Calculated properties

VO2Br (P4/mmm), on the lattice of TaO2Br / GGA-PBE / density of states within about 0.2 eV of the Fermi level: 0.336 states/eV per atom / mean Fermi velocity: 2.555 10⁵ m/s / largest spin moment on one atom: 0.084 μB
nickeline (NiAs) (P63/mmc), at 10 GPa / GGA-PBE / density of states within about 0.2 eV of the Fermi level: 0.521 states/eV per atom / mean Fermi velocity: 5.950 10⁵ m/s
NbGa3 (I4/mmm), at 10 GPa / GGA-PBE / density of states within about 0.2 eV of the Fermi level: 0.152 states/eV per atom / mean Fermi velocity: 3.645 10⁵ m/s
W7Nb (P-4m2), +0.8% uniaxial strain along [100] / LDA (remark: doubtful) / density of states within about 0.2 eV of the Fermi level: 0.452 states/eV per atom
Ba2ZrTiSe6 (P-3m1), at 4.5 GPa / RPBE / density of states within about 0.2 eV of the Fermi level: 0.313 states/eV per atom
TaNbP2 (P4/mmm) / GGA-PBEsol (remark: doubtful) / density of states within about 0.2 eV of the Fermi level: 0.705 states/eV per atom / mean Fermi velocity: 6.180 10⁵ m/s
Nb2CN (P4/mmm) / r2SCAN+rVV10 / density of states within about 0.2 eV of the Fermi level: 0.431 states/eV per atom / mean Fermi velocity: 7.992 10⁵ m/s
Ni2GeSi (Pmc21), +2.4% biaxial strain in the (001) plane, other dimensions held / GGA-PBEsol / density of states within about 0.2 eV of the Fermi level: 0.312 states/eV per atom / energy relative to the unstrained cell: 14.91 meV/atom / mean in-plane stress, positive in tension: 7.834 GPa